Calculated properties

[PBE+U] H4MgO2BrCl in No. 8: mean electronic relative permittivity = 2.573, long-wavelength refractive index (mean over directions) = 1.604